* CuSc5S8 (F-43m): DFT (r2SCAN) (remark: signs depend on the cell's orientation) bare electronic contribution to r$_{41}$ -3.21 pm/V
* IrO$_7$Pr$_3$ (Cmcm): PBEsol+U (remark: has imaginary modes) high-frequency relative permittivity 7.30, refractive index 2.70, linear birefringence 0.053, below-gap reflectance 0.211, electronic polarizability α$_e$ 24.9 Å³ per formula unit, ω$_{LO}$,max 653 cm-1